* K2TaVO6 [P4/mmm]: r2SCAN density 5.656 g/cm³, mean distance to the nearest neighbour 2.079 Å, lattice constant a 3.919 Å, lattice constant c 7.763 Å, mean distance from the V site to its 6 nearest neighbours 1.929 Å
* ordered LiNb₀.₅Ta₀.₅O₃ [R3]: PBEsol density 5.753 g/cm³, mean distance to the nearest neighbour 1.948 Å, lattice constant a 5.201 Å, lattice constant c 14.19 Å, mean distance from the Ta site to its 6 nearest neighbours 2.001 Å